Relaxed structures from a DFT study of C on Si's site next to a vacancy of Si in SiC (F-43m); 3C polytype

They can include metastable forms, forms that only their symmetry keeps from distorting, and reference structures, such as a clean host or a free molecule. Many lattices were held, and may come from another functional. Learned potentials proposed many of the starting structures, and made any amorphous part.

A supercell with the defect (46 C and 43 Si atoms, charge -1, net moment 3 μB), relaxed in r2SCAN:
89
Lattice="6.535 6.535 -4.3567 -6.535 4.3567 -6.535 -6.535 4.3567 6.535" pbc="T T T"
C -1.088 9.804 -9.805
Si -2.185 10.886 -8.718
C -1.083 7.625 -7.629
C -3.266 9.786 -7.621
C 1.101 9.788 -7.624
Si -4.365 6.526 -6.544
Si -0.002 6.54 -6.531
Si -2.178 8.708 -6.536
Si 2.191 8.695 -6.516
Si -4.366 10.896 -6.528
Si 0.002 10.883 -6.531
C -5.476 5.441 -5.473
C -1.093 5.458 -5.433
C -3.272 7.62 -5.445
C 1.076 7.635 -5.432
C -5.445 9.791 -5.447
C -1.091 9.8 -5.44
C -3.262 11.975 -5.44
C -5.354 14.232 -5.372
Si -4.37 4.35 -4.372
Si 0.006 4.363 -4.358
Si -6.543 6.526 -4.368
Si 2.21 6.553 -4.385
Si -4.362 8.711 -4.358
Si -6.52 10.9 -4.365
Si -4.363 13.064 -4.365
Si -2.184 6.552 -4.336
Si -0.012 8.721 -4.33
Si -2.176 10.896 -4.348
C -1.088 3.274 -3.267
C -7.625 5.437 -3.267
C -3.281 5.446 -3.271
C 1.104 5.448 -3.295
C -5.453 7.618 -3.268
C 3.268 7.633 -3.27
C -7.617 9.792 -3.272
C -3.276 9.801 -3.269
C -1.101 7.657 -3.225
C 1.049 9.808 -3.221
C -5.423 11.977 -3.247
Si -2.188 4.357 -2.176
Si 2.173 4.355 -2.19
Si -8.716 6.532 -2.175
Si -4.362 6.534 -2.175
Si 0.006 6.553 -2.164
Si -6.539 8.713 -2.177
Si 2.16 8.715 -2.152
Si -8.706 10.903 -2.2
Si -6.53 13.069 -2.187
Si -2.196 8.755 -2.11
Si -4.331 10.885 -2.149
Si -0.038 10.913 -2.11
C -1.216 0.982 -1.216
C 1.178 7.534 -1.161
C 1.068 3.247 -1.098
C -3.287 3.273 -1.078
C -5.451 5.444 -1.085
C -1.091 5.441 -1.101
C -7.624 7.628 -1.084
C -3.275 7.619 -1.084
C -9.792 9.814 -1.098
C -5.45 9.804 -1.087
C -1.369 10.085 -1.049
C -3.187 11.9 -0.978
Si -2.195 2.144 -0.037
Si -4.379 4.356 0.025
Si -0.003 4.352 -0.009
Si -6.527 6.55 0.002
Si -2.159 6.545 -0.003
Si -8.718 8.714 0.01
Si -4.321 8.753 -0.01
C -2.205 10.92 -0.014
C -3.159 9.934 0.967
C -1.093 3.244 1.06
C -3.274 5.44 1.085
C -7.615 5.462 1.089
C -9.796 7.605 1.115
C -5.423 7.651 1.085
C -1.155 7.539 1.166
Si -2.139 8.759 2.113
Si -0.043 10.853 2.109
Si -2.177 4.348 2.165
Si -8.703 6.513 2.211
Si -4.346 6.546 2.173
C -3.263 7.656 3.24
C -3.258 3.268 3.264
C -5.434 5.459 3.268
Si -6.568 6.502 4.342
Si -4.36 4.345 4.351

A supercell with the defect (46 C and 43 Si atoms, charge -1, net moment 3 μB), relaxed in HSE06:
89
Lattice="6.535 6.535 -4.3567 -6.535 4.3567 -6.535 -6.535 4.3567 6.535" pbc="T T T"
C -1.088 9.804 -9.804
Si -2.186 10.886 -8.717
C -1.084 7.625 -7.629
C -3.266 9.786 -7.621
C 1.101 9.787 -7.624
Si -4.365 6.526 -6.544
Si -0.002 6.54 -6.531
Si -2.178 8.708 -6.536
Si 2.192 8.694 -6.516
Si -4.364 10.895 -6.528
Si 0.002 10.882 -6.531
C -5.477 5.44 -5.475
C -1.093 5.458 -5.433
C -3.273 7.62 -5.446
C 1.076 7.635 -5.432
C -5.446 9.791 -5.447
C -1.091 9.799 -5.44
C -3.261 11.975 -5.44
C -5.353 14.231 -5.372
Si -4.37 4.35 -4.373
Si 0.006 4.363 -4.358
Si -6.543 6.526 -4.368
Si 2.211 6.553 -4.386
Si -4.362 8.711 -4.358
Si -6.519 10.899 -4.363
Si -4.361 13.063 -4.363
Si -2.184 6.552 -4.335
Si -0.012 8.721 -4.33
Si -2.175 10.896 -4.348
C -1.088 3.274 -3.267
C -7.624 5.437 -3.267
C -3.281 5.446 -3.271
C 1.105 5.449 -3.296
C -5.453 7.618 -3.268
C 3.267 7.633 -3.269
C -7.616 9.791 -3.272
C -3.276 9.801 -3.269
C -1.101 7.658 -3.224
C 1.048 9.808 -3.22
C -5.421 11.977 -3.246
Si -2.189 4.357 -2.177
Si 2.172 4.355 -2.19
Si -8.715 6.532 -2.175
Si -4.362 6.534 -2.174
Si 0.007 6.552 -2.166
Si -6.538 8.713 -2.177
Si 2.161 8.715 -2.153
Si -8.706 10.904 -2.201
Si -6.53 13.069 -2.186
Si -2.198 8.757 -2.11
Si -4.329 10.885 -2.146
Si -0.041 10.915 -2.11
C -1.224 0.976 -1.223
C 1.176 7.536 -1.159
C 1.067 3.246 -1.098
C -3.287 3.273 -1.077
C -5.451 5.445 -1.084
C -1.091 5.44 -1.101
C -7.624 7.628 -1.083
C -3.275 7.62 -1.083
C -9.791 9.814 -1.098
C -5.45 9.804 -1.087
C -1.376 10.091 -1.047
C -3.18 11.894 -0.97
Si -2.195 2.143 -0.039
Si -4.38 4.355 0.026
Si -0.003 4.352 -0.009
Si -2.16 6.543 -0.003
Si -6.527 6.551 0.001
Si -8.718 8.714 0.011
Si -4.319 8.755 -0.01
C -2.209 10.924 -0.01
C -3.152 9.942 0.96
C -1.093 3.243 1.058
C -3.274 5.44 1.085
C -7.615 5.464 1.089
C -9.795 7.603 1.116
C -5.422 7.653 1.085
C -1.153 7.539 1.167
Si -2.14 8.761 2.112
Si -0.045 10.854 2.109
Si -2.177 4.348 2.165
Si -8.702 6.511 2.213
Si -4.345 6.546 2.173
C -3.263 7.658 3.239
C -3.257 3.268 3.263
C -5.435 5.459 3.268
Si -6.569 6.501 4.342
Si -4.358 4.346 4.351

A supercell with the defect (46 C and 43 Si atoms, charge -1, net moment 3 μB), relaxed in PBEsol:
89
Lattice="6.535 6.535 -4.3567 -6.535 4.3567 -6.535 -6.535 4.3567 6.535" pbc="T T T"
C -1.089 9.805 -9.803
Si -2.187 10.886 -8.716
C -1.084 7.625 -7.63
C -3.269 9.787 -7.62
C 1.102 9.786 -7.624
Si -4.365 6.526 -6.545
Si -0.003 6.54 -6.531
Si -2.179 8.708 -6.535
Si 2.193 8.693 -6.517
Si -4.367 10.899 -6.526
Si 0.003 10.882 -6.531
C -5.479 5.439 -5.478
C -1.094 5.459 -5.433
C -3.273 7.619 -5.446
C 1.075 7.634 -5.432
C -5.446 9.79 -5.447
C -1.091 9.799 -5.44
C -3.26 11.975 -5.439
C -5.362 14.223 -5.382
Si -4.372 4.35 -4.375
Si 0.004 4.363 -4.358
Si -6.544 6.526 -4.369
Si 2.212 6.552 -4.387
Si -4.361 8.711 -4.357
Si -6.518 10.903 -4.366
Si -4.364 13.064 -4.366
Si -2.185 6.553 -4.334
Si -0.013 8.721 -4.33
Si -2.174 10.896 -4.347
C -1.089 3.274 -3.267
C -7.624 5.437 -3.267
C -3.283 5.445 -3.272
C 1.104 5.45 -3.296
C -5.454 7.618 -3.269
C 3.266 7.633 -3.268
C -7.616 9.793 -3.275
C -3.274 9.8 -3.269
C -1.103 7.659 -3.223
C 1.047 9.809 -3.219
C -5.42 11.977 -3.244
Si -2.19 4.357 -2.177
Si 2.171 4.356 -2.19
Si -8.715 6.532 -2.174
Si -4.362 6.535 -2.174
Si 0.006 6.555 -2.164
Si -6.538 8.714 -2.178
Si 2.159 8.716 -2.15
Si -8.706 10.905 -2.204
Si -6.531 13.069 -2.187
Si -2.192 8.759 -2.103
Si -4.326 10.886 -2.144
Si -0.043 10.909 -2.103
C -1.229 0.971 -1.226
C 1.169 7.543 -1.151
C 1.066 3.245 -1.099
C -3.289 3.274 -1.076
C -5.452 5.445 -1.084
C -1.091 5.44 -1.103
C -7.624 7.629 -1.083
C -3.276 7.619 -1.083
C -9.791 9.814 -1.1
C -5.45 9.805 -1.087
C -1.373 10.089 -1.036
C -3.175 11.888 -0.965
Si -2.195 2.142 -0.04
Si -4.382 4.356 0.026
Si -0.003 4.353 -0.01
Si -2.157 6.547 -0.003
Si -6.526 6.551 0.002
Si -8.719 8.714 0.011
Si -4.317 8.757 -0.008
C -2.205 10.919 -0.007
C -3.148 9.948 0.957
C -1.093 3.242 1.057
C -3.273 5.441 1.084
C -7.613 5.462 1.09
C -9.796 7.602 1.116
C -5.421 7.654 1.085
C -1.145 7.549 1.158
Si -2.139 8.764 2.108
Si -0.047 10.853 2.104
Si -2.176 4.349 2.163
Si -8.704 6.508 2.214
Si -4.345 6.547 2.173
C -3.262 7.66 3.236
C -3.256 3.269 3.263
C -5.433 5.46 3.267
Si -4.361 4.344 4.35
Si -6.571 6.498 4.344

A supercell with the defect (46 C and 43 Si atoms, charge -1, net moment 3 μB), relaxed in RPBE:
89
Lattice="6.535 6.535 -4.3567 -6.535 4.3567 -6.535 -6.535 4.3567 6.535" pbc="T T T"
C -1.089 9.805 -9.803
Si -2.187 10.886 -8.716
C -1.085 7.625 -7.63
C -3.269 9.788 -7.62
C 1.102 9.786 -7.624
Si -4.365 6.525 -6.545
Si -0.003 6.54 -6.531
Si -2.18 8.708 -6.535
Si 2.192 8.693 -6.517
Si -4.369 10.9 -6.527
Si 0.003 10.882 -6.531
C -5.478 5.438 -5.478
C -1.094 5.458 -5.433
C -3.273 7.619 -5.446
C 1.075 7.634 -5.432
C -5.446 9.791 -5.447
C -1.091 9.799 -5.44
C -3.261 11.975 -5.44
C -5.368 14.217 -5.387
Si -4.371 4.35 -4.374
Si 0.004 4.363 -4.357
Si -6.543 6.525 -4.369
Si 2.211 6.551 -4.386
Si -4.361 8.711 -4.357
Si -6.519 10.905 -4.367
Si -4.365 13.064 -4.368
Si -2.184 6.553 -4.334
Si -0.012 8.721 -4.33
Si -2.175 10.896 -4.347
C -1.089 3.273 -3.267
C -7.624 5.437 -3.267
C -3.282 5.445 -3.272
C 1.104 5.451 -3.294
C -5.453 7.617 -3.269
C 3.265 7.633 -3.267
C -7.616 9.794 -3.276
C -3.274 9.8 -3.268
C -1.102 7.658 -3.223
C 1.048 9.809 -3.22
C -5.421 11.977 -3.246
Si -2.19 4.357 -2.176
Si 2.171 4.356 -2.19
Si -8.715 6.532 -2.175
Si -4.362 6.534 -2.174
Si 0.006 6.557 -2.161
Si -6.538 8.714 -2.178
Si -8.707 10.904 -2.203
Si -6.531 13.069 -2.187
Si 2.157 8.715 -2.149
Si -2.192 8.757 -2.105
Si -4.328 10.887 -2.146
Si -0.04 10.909 -2.105
C -1.224 0.975 -1.221
C 1.067 3.246 -1.099
C -3.288 3.273 -1.076
C -5.451 5.444 -1.084
C -1.091 5.441 -1.102
C -7.624 7.629 -1.084
C -3.275 7.619 -1.083
C 1.162 7.551 -1.144
C -9.793 9.813 -1.1
C -5.45 9.805 -1.087
C -1.364 10.08 -1.037
C -3.179 11.892 -0.97
Si -2.194 2.143 -0.038
Si -4.38 4.356 0.026
Si -0.003 4.353 -0.01
Si -2.156 6.549 -0.003
Si -6.526 6.551 0.003
Si -8.719 8.714 0.01
Si -4.319 8.755 -0.008
C -2.202 10.917 -0.008
C -3.152 9.942 0.962
C -1.093 3.243 1.058
C -3.271 5.442 1.084
C -7.613 5.462 1.09
C -9.797 7.603 1.114
C -5.422 7.654 1.086
C -1.139 7.555 1.152
Si -2.138 8.761 2.108
Si -0.045 10.852 2.105
Si -2.176 4.349 2.163
Si -8.704 6.509 2.213
Si -4.345 6.547 2.173
C -3.261 7.659 3.237
C -3.256 3.268 3.263
C -5.433 5.459 3.268
Si -6.57 6.5 4.344
Si -4.362 4.342 4.35
